First-principles data

| Formula | Space group | Case | Functional | Remark | Result | expt. |
|---|---|---|---|---|---|---|
| CeFeGe3 | I4mm | - | LDA | - | volume 17.2 Å³ per atom | - |
| tetragonal CaCuNP | P4/nmm | - | r²SCAN | - | resistivity at 300 K 13.6 μΩ cm | - |
| rhombohedral trimagnesium dinitride | R-3c | +1% uniaxial strain along [0001] | r²SCAN | - | calculated band gap 1.83 eV | unstrained Mg3N2 (anti-bixbyite, Ia-3): band gap 2.8 eV |
| rhombohedral K3Rb3S2Se3Te | R3 | +0.75% uniaxial strain along [1-100] | HSE06 | - | mean transverse strain -0.232 % | - |
| tetragonal calcium scandium tantalum oxide Ca2ScTaO6 | I4/m | - | r²SCAN | doubtful | hole mass (harmonic mean over directions) 0.823 m_e | - |
| triclinic AgLiPbS2Se2Sn | P1 | - | r²SCAN | - | formation energy -0.65 eV per atom | - |
| tetragonal aluminium monoxycarbide | P-4m2 | +1% biaxial strain in the (001) plane | PET-OMAD-S (machine-learned potential) | - | volume 11.0 Å³ per atom | - |
| Au2CdGeTe4 | I-4 | - | r²SCAN | - | volume 31.6 Å³ per atom | - |
| trigonal Bi4P2Se3 | P-3m1 | - | PET-MAD-S 1.6+D3(BJ) (machine-learned potential) | - | lowest optical phonon at the zone centre (negative if imaginary) 20.89 cm⁻¹ | - |
| rock salt zinc(II) oxide | - | +1.5% uniaxial strain along [001], other dimensions held | GW (G0W0@HSE06) | - | calculated smallest direct gap 4.171 eV | unstrained ZnO (P63mc): band gap 3.37 eV (300 K) |
| monoclinic CNNb2Ti2 | Pm | - | PET-OMat-S (machine-learned potential) | - | bulk modulus 199 GPa | - |
| trigonal PtS3TeZr | P3m1 | +1% biaxial strain in the (0001) plane | rVV10 | doubtful: the gap is so narrow that the bands may be crossed or inverted | calculated band gap 0.07 eV | - |
| tetragonal AgAl3As2Te2 | P-4m2 | - | PBEsol | - | shear modulus (Hill average) 24.11 GPa; Young's modulus (Hill average) 63.80 GPa; elastic constant C11 100.8 GPa; elastic constant C12 29.85 GPa; elastic constant C13 48.63 GPa | - |
| tetragonal calcium scandium antimonide CaScSb | P4/nmm | - | OFR2 | - | volume 26.5 Å³ per atom | - |
| K2TaNbO6 | Imm2 | +2% biaxial strain in the (010) plane, other dimensions held | PBEsol | - | static dielectric constant 66.0 | KTa0.50Nb0.50O3 (alloy): static permittivity 290 (at 12.5 GHz, 350 nm film on R-plane sapphire, resonant cavity) |
| open-framework elemental silicon (Si24) | - | +1.6% uniaxial strain along [010], other dimensions held | r²SCAN | - | energy relative to the unstrained cell 3.505 meV/atom; uniaxial stress, positive in tension 3.195 GPa | - |